[rVV10] Pt3SnSeS7 (Cm): bulk modulus B0 = 47 GPa
[PBEsol] Al2Ag2SeS3 (C2, monoclinic): bulk modulus B0 = 71 GPa
[MACE-MPA-0 (machine-learned potential)] Cr2Ti2C3 (R-3m, rhombohedral) (remark: doubtful: the cell is unstable against strain in DFT): bulk modulus B0 = 204 GPa
[PBEsol] InKTe2 (I4/mcm, tetragonal): bulk modulus B0 = 19 GPa